Calculated properties

ordered Ga0.5In0.5N (R-3m, no. 166) / GGA-PBEsol / GH: 90.99 GPa / polycrystalline Young's modulus (Hill): 237.0 GPa / second-order elastic constant C11: 328.1 GPa / second-order elastic constant C12: 169.5 GPa / second-order elastic constant C13: 96.85 GPa